[HSE06 ΔSCF on r2SCAN geometries] monoclinic zirconium(IV) oxide, defect pair of a missing O atom and a Sr-on-Zr substitution, charge -2, on the O site with 3 Zr at 2.05 to 2.16 Å, atom: Sr with 6 O at 2.30 to 2.56 Å, part of the defect (remark: such values missed their lab check, which had only other elements): Sr 3d XPS chemical shift vs. Sr on the Zr site (q = -2) = 0.12 eV
[r2SCAN ΔSCF] hafnium zirconate (HfZrO4) (Pc), defect pair of a Sr-on-Hf substitution and a N-on-O substitution, polar orthorhombic phase, Hf and Zr in alternate (001) planes, charge -1, on the O site with 2 Hf at 2.12 to 2.24 Å and 2 Zr at 2.15 to 2.26 Å, atom: Sr with 7 O at 2.30 to 2.87 Å and 1 N at 2.53 Å, part of the defect (remark: such values missed their lab check, which had only other elements): Sr 3d XPS chemical shift vs. Sr on the Hf site (q = -2) = 0.61 eV, Sr 3d initial-state CLS vs. Sr_Hf (q = -2) = 0.63 eV, final-state screening term in ΔE_B(Sr 3d) relative to Sr_Hf(q = -2) = -0.02 eV